Calculated properties

rutile VO2 [P42/mnm, tetragonal] was studied in revPBE, where its mean density of states in a window of roughly ±0.2 eV centred on EF equals 0.479 states/eV per atom, its DOS spin polarization near EF equals 95.04 % and its maximum spin magnetic moment on a single atom equals 0.827 μ_B.
K2TiF6 [P-3] was studied in GGA-PBE, where its lattice parameter along the a axis equals 5.815 angstrom and its c lattice constant equals 4.771 angstrom.
Within GGA-PBEsol, a neutral Ti vacancy in FeB-type TiSi [Pnma] (32-atom cell) is found to have a mean outward NN displacement Δr around the defect of -0.096 angstrom and a largest displacement magnitude among host-lattice atoms of 0.135 angstrom.
Within r²SCAN, a N_{i}^0 center in MgCu2-type Pt2Y (24-site supercell, μ_Y at the Y-rich limit) (remark: doubtful: it includes the strain energy of another functional's geometry) is found to have a defect formation energy of 1.41 eV.